First-principles data

crystal	case	theory	germanium-73 quadrupole coupling constant (QCC) [MHz]	integrated spin magnetization in the atom's Voronoi volume [electrons]
quartz-type GeO2	N_{O}–N_{O} center, charge +1, spin 1/2, about C1 symmetry, nucleus: Ge with 3 O at 1.72 to 1.74 Å and 1 N at 1.95 Å, 1.95 Å from the atom with the most spin	PBEsol on HSE06 geometries	-44.3	0.003